According to r2SCAN meta-GGA, an O atom (bonded to 3 In at 1.99 to 2.08 Å) in amorphous In-Ga-O with In:Ga = 2:1 (defect-free, quenched sample 1) (remark: such values missed their lab check; a learned potential made the glass) has a NQCC C_Q for ¹⁷O of 5.08 MHz and an electric field gradient asymmetry parameter of 0.20.
According to HSE06 on r2SCAN geometries, a Zn atom (bonded to 4 O; 1.79 Å from the defect) at an O vacancy (charge +2; the missing O was bonded to 1 In, 1 Ga and 2 Zn; nearest metals Zn at 1.8 Å, Zn at 1.8 Å, Ga at 2.7 Å, In at 3.0 Å and Zn at 3.0 Å) in InGaZnO4 (amorphous, quench rate = 3 K/ps) (remark: such values missed their lab check; a learned potential made the glass; includes a lasting rearrangement of the glass) has a C_Q (e²qQ/h) of ⁶⁷Zn of -21.3 MHz.
According to r2SCAN-D4//ωB97X-D3(BJ), the gas-phase dissociative electron attachment e⁻ + Ti(C5Me5) → Ti + C5Me5⁻ (remark: not checked against measurements; a ground state's spin is unsure) has a thermochemical onset at 0 K of 2.67 eV.
At the DD-RSH-CAM level, interstitial Ru in alpha-quartz GeO2 (space group P3121) shows a nearest-neighbor Ru-O distance (charge state +5) of 1.77 Å, a nearest-neighbor Ru-O distance (charge state +4) of 1.80 Å, a nearest-neighbor Ru-O distance (charge state +3) of 1.81 Å, a nearest-neighbor Ru-O distance (charge state +2) of 2.01 Å and a nearest-neighbor Ru-O distance (charge state 0) of 2.09 Å.
At the scalar-relativistic Hartree-Fock level, the helium–antimony neutral-atom pair in isolation (lowest electronic state found, relative to the separate atoms) (remark: not checked against measurements) shows an interaction energy ΔE_int at 0.35 Å of 617.2 eV, an interaction energy ΔE_int at 0.4 Å of 438.7 eV, an interaction energy ΔE_int at 0.45 Å of 321.7 eV, an interaction energy ΔE_int at 0.5 Å of 242.8 eV, an interaction energy ΔE_int at 0.6 Å of 147.8 eV and an interaction energy ΔE_int at 0.7 Å of 93.90 eV.
According to rev-vdW-DF2, CH3 adsorbed on Al/Rh-terminated RhAl(110) precovered with 7.9 CH3 per nm² (1.01 nm² cell) (remark: this method missed its lab check on clean surfaces) has an energy of adsorption (negative = exothermic) of -0.94 eV and a ΔΔE_ads vs. clean surface (positive = weaker binding) of 0.99 eV.
At the r2SCAN+rVV10//rev-vdW-DF2 level, MoO2(acac)2 adsorbed on Mo(110) (acac: acetylacetonate) (remark: the same calculation in rev-vdW-DF2 missed its lab check on binding energies; some starts fell apart, so it may be short-lived) shows a harmonic Gibbs free energy of adsorption at 10 Pa and 200 °C of -5.02 eV, a harmonic Gibbs free energy of adsorption at 10 Pa and 300 °C of -4.66 eV and a harmonic Gibbs free energy of adsorption at 10 Pa and 400 °C of -4.31 eV.
According to r2SCAN meta-GGA, a Zr vacancy defect (Vac_Zr) in HfZrO4 (space group Pc) (net spin 1 μB at charge -3 and 0 μB at charge -4, in a metastable form at charge -4) (remark: one charge is never the lowest (negative U); such values missed their lab check) has an E(q = -3, R_eq of q = -4) − E(q = -3, R_eq of q = -3) of 0.82 eV, a S (q = -3, from the q = -4 geometry) of 22, an effective phonon energy at charge -3, -3/-4 configuration coordinate of 30 meV, an E(q = -4, R_eq of q = -3) − E(q = -4, R_eq of q = -4) of 1.54 eV, a S (q = -4, from the q = -3 geometry) of 41 and an effective phonon energy at charge -4, -3/-4 configuration coordinate of 33 meV.
At the DD-RSH-CAM level, Sb on Te's site in ZnTe (space group F-43m) shows a nearest-neighbor Sb-Zn distance (charge state +1) of 2.62 Å, a distance of the Sb atom from the lattice site, charge +1 of 0.07 Å, a nearest-neighbor Sb-Zn distance (charge state 0) of 2.57 Å and a distance of the Sb atom from the lattice site, charge 0 of 0.06 Å.
According to TASK on r2SCAN geometries, heavily doped Si (Fd-3m) with Ga substituting for 1.85% of the host atoms (9.2×10²⁰ cm⁻³) (periodic array of neutral dopants, at the undoped r2SCAN lattice, no spin-orbit coupling) (remark: not checked against measurements) has a VBM shift upon doping, with host-core alignment of 0.183 eV, an unfolded weight at the valence band edge E_v of 91 %, a fraction of the valence band edge state on gallium of 7.6 %, an E_C(doped) − E_C(undoped) with the host cores aligned of 0.074 eV, a remaining spectral weight at the bottom of the conduction band of 99 % and a fraction of the conduction band edge state on gallium of 1.6 %.
At the r2SCAN+rVV10 level, zinc blende GaN with Ca on 33.3% of the cation sites and Ta on 16.7% of the cation sites (stress-free, one quasi-random Ga24Ca16Ta8N48 cell) (remark: not checked against measurements) shows a cell parameter a of 4.795 Å.
At the ωB97M-V//r2SCAN+rVV10 level, the reaction OH* + PhCOOH → C7H5O2* + H2O (PhCOOH = benzoic acid) on amorphous HfO2 surface bearing 6.7 OH groups per nm² (1.19 nm² cell) (remark: not checked against measurements; one patch of a glass that a learned potential made; other bonds change too) shows a reaction energy between isolated reactants and isolated products of 0.07 eV and a by-product desorption energy of 1.75 eV.
At the scalar-relativistic r2SCAN level, an isolated pair of neutral Sr and Mo atoms (lowest electronic state found, spin-unrestricted) (remark: spin-contaminated, so the true ground state's may differ) shows a twice the total spin projection (2S_z) at 0.3 Å of 0.00, a twice the total spin projection (2S_z) at 1.4 Å of 0.00, a twice the total spin projection (2S_z) at 1.5 Å of 0.00, a twice the total spin projection (2S_z) at 1.6 Å of 0.00, a twice the total spin projection (2S_z) at 1.8 Å of 0.00 and a twice the total spin projection (2S_z) at 2.2 Å of 4.
At the a collision-limit estimate on ωB97M-V//PBE0-D3(BJ) level, the gas-phase reaction WOCl4(thf) → WOCl4 + THF (thf: tetrahydrofuran) (remark: not checked against measurements) shows an upper limit of log10 k∞ (k∞ in s⁻¹) at 200 °C of 9.4, an upper limit of log10 k∞ (k∞ in s⁻¹) at 300 °C of 11.0 and an upper limit of log10 k∞ (k∞ in s⁻¹) at 400 °C of 12.1.
According to r2SCAN meta-GGA, Ni on Mo's site in Mo2C (space group Pbcn) has a QTAIM atomic charge q(Ni) of 0.26 e, a Ni site moment, m(Ni) of 0.0 Bohr magnetons, a defect relaxation volume of -3.6 Å^3 and a nearest Ni–C separation of 2.00 Å.
According to transition-state theory on ωB97M-V//r2SCAN+rVV10 with a CCSD(T) cluster correction, the reaction BH2* → BH* + H* (decomposition of an adsorbed fragment; the group's H moves to a surface C atom that is two bonds from its site) at two neighbouring atoms of a step's edge (C-BH2 and bare C) on otherwise H-passivated 4H-SiC(0001) surface with bilayer-high steps (2.62 nm² cell) (remark: r2SCAN+rVV10 missed its lab check on barriers) has a decadic logarithm of the kinetic constant for passing over the barrier, k in s⁻¹, at 1100 °C of 9.0, a decadic logarithm of the kinetic constant for passing over the barrier, k in s⁻¹, at 1350 °C of 9.6 and a decadic logarithm of the kinetic constant for passing over the barrier, k in s⁻¹, at 1600 °C of 10.0.
According to r2SCAN-D4//ωB97X-D3(BJ), the gas-phase ion-pair formation e⁻ + iPr-fmd → (CH3)2CHNCH⁻ + NiPr⁺ (rearranged) + e⁻ (parent molecule: the neutral radical of the N,N'-diisopropylformamidinato ligand) (remark: not checked against measurements) has a thermochemical onset at 0 K of 9.41 eV.
According to ωB97X-D3(BJ), gaseous Hdmae⁺ (doublet, cation of: 2-dimethylaminoethanol) has a N Hirshfeld spin population of 0.64, a min. Hirshfeld spin on one CH2 group of 0.05, a maximum Hirshfeld spin population on a single CH2 group of 0.06 and a Hirshfeld spin population on the OH group of 0.01.
At the DFT (PBEsol) level, Ta at the coincidence interface of Mo(110) with Ta-terminated WC-type TaN(0001) (one solute atom per 1.05 nm², matched at 15:14 surface cells, rotated by 0.4°, TaN strained by 1.4% and -0.7%) (remark: not checked against measurements; an idealized interface, with no sites tried inside the TaN) shows a lowest segregation energy, referenced to a substitutional site in bulk Mo (negative values favour segregation) of 0.05 eV.
At the r2SCAN+rVV10 level, a short-circuited SrRuO3/BaTiO3/SrRuO3 (001) capacitor with a tetragonal P4mm film and RuO2-terminated electrodes (17 cation planes thick, ending in BaO, at -3% biaxial strain, cubic perovskite SrRuO3 strained to fit the film, abrupt single-domain model, at the interface that the polarization points toward) (remark: not checked against measurements) shows a height of the first electrode layer above the film's outermost cations of 1.98 Å, a Δz_buckling (first electrode layer) of 0.02 Å, an area-normalized Bader charge of the adjacent half-electrode of -2.21 e/nm², an average atoms-in-molecules (AIM) charge q(O) of the film's outermost oxygen of -1.22 e and a maximum protrusion of film oxygen beyond the film's outermost cations of -0.18 Å.
At the r2SCAN+rVV10 level, atomic sulfur (one atom) on a freestanding monolayer h-BN nanosheet with a single N-site vacancy (the relaxed defect's two sides differ, and one is called the upper, at the transition state for passing through) shows a max. harmonic vib. freq. of the guest (frozen host) of 650 cm⁻¹, a 2nd highest harmonic vibrational frequency of the guest (sheet fixed) of 622 cm⁻¹ and a harmonic wavenumber of the guest with the sheet held still (3rd highest mode, negative if imaginary) of -167 cm-1.
At the ωB97M-V//ωB97X-D3(BJ) level, gas-phase PH2 fragmenting into PH and atomic hydrogen (remark: not checked against measurements) shows a dissociation energy at 0 K of 3.30 eV.
According to HSE06 hybrid DFT, a substitutional C impurity at the La site (C_La) in hexagonal La2O3 (charge +3, spin 1, about C1 symmetry, nucleus: O with 1 C at 1.28 Å and 3 La at 2.67 to 3.18 Å, 3.13 Å from the atom with the most spin) (remark: a lower, rearranged state exists; not fully relaxed) has a ¹⁷O HFC principal value A_ii (lowest in magnitude) of -3.14 MHz, an intermediate-magnitude principal value of the ¹⁷O hyperfine tensor of -5.89 MHz, a principal component of A(¹⁷O) with the largest absolute value of -14.7 MHz and a core spin-polarisation contribution to A_iso(¹⁷O) of 3.62 MHz.
According to HSE06-D3(BJ)//r2SCAN+rVV10, the reaction Mg* + 2 Cl* + PEt3(g) → Mg vacancy + MgCl2(PEt3)(g) at a top Mg atom (originally bonded to 5 Cl) on MgCl2(10-14) (1.56 nm² cell) (remark: not checked against measurements) has an overall reaction energy, normalised to the number of atoms removed of 2.13 eV.